Calculated properties

tetragonal zirconia by PET-OMat-S+D3(BJ) (machine-learned potential) -> arithmetic mean of the Voigt and Reuss shear moduli 74.81 GPa, VRH Young's modulus 197.2 GPa, c11 364.6 GPa, c12 212.7 GPa, c13 60.33 GPa, c33 285.7 GPa; vs measured: Young's modulus = 205 GPa (298 K, partially stabilised with 3 mol% Y2O3); ZrO2 (monoclinic, P21/c): shear modulus = 97 GPa (polycrystal, extrapolated to zero porosity)
B6Sb5N (P31m) by MACE-MPA-0+D3(BJ) (machine-learned potential) -> arithmetic mean of the Voigt and Reuss shear moduli 46.79 GPa, VRH Young's modulus 123.6 GPa, c11 174.8 GPa, c12 82.10 GPa, c13 76.35 GPa, c33 218.0 GPa
indium nitride (InN) (P6₃/mmc) by DFT (PBEsol) -> arithmetic mean of the Voigt and Reuss shear moduli 42.13 GPa, VRH Young's modulus 116.7 GPa, energy difference ΔE with respect to the wurtzite phase 339.9 meV/atom, Poisson's ratio (Voigt–Reuss–Hill average) 0.385
NbVN₂ (Pmm2) by MACE-MPA-0 (machine-learned potential) -> arithmetic mean of the Voigt and Reuss shear moduli 127.0 GPa, VRH Young's modulus 335.7 GPa
NiCoAl₂ (R3m) by PET-OMat-S (machine-learned potential) -> arithmetic mean of the Voigt and Reuss shear moduli 56.08 GPa, VRH Young's modulus 147.1 GPa, c11 186.3 GPa, c12 112.2 GPa, c13 68.34 GPa, c33 308.7 GPa
Hf₂ZrSSe₅ (P3m1) by PBE+D3(BJ) -> arithmetic mean of the Voigt and Reuss shear moduli 26.93 GPa, VRH Young's modulus 65.01 GPa, c11 121.8 GPa, c12 23.94 GPa, c13 8.90 GPa
Ga₂Al₃P₄As (R3m) by PET-MAD-S 1.6 (machine-learned potential) -> arithmetic mean of the Voigt and Reuss shear moduli 46.17 GPa, VRH Young's modulus 115.4 GPa, c11 147.2 GPa, c12 45.68 GPa, c13 36.60 GPa, c33 158.0 GPa
HfZr₂Ta₅Si₄ (Cmm2) by MACE-MPA-0 (machine-learned potential) -> arithmetic mean of the Voigt and Reuss shear moduli 94.27 GPa, VRH Young's modulus 241.7 GPa, Poisson's ratio (Voigt–Reuss–Hill average) 0.282, polycrystalline longitudinal elastic wave velocity vl 5.290 km s⁻¹, vt (polycrystal) 2.916 km s⁻¹, Debye temperature from elastic constants 374.8 K